crystal & symmetry & functional & electron effective mass m* [m_e] \\
\hline
monoclinic Ga$_7$P$_2$As$_3$Sb$_2$ & Cm & r2SCAN-L & 0.05 \\
Ga3AlSe2S2 & P3m1 & HSE06+D3 & 0.52 \\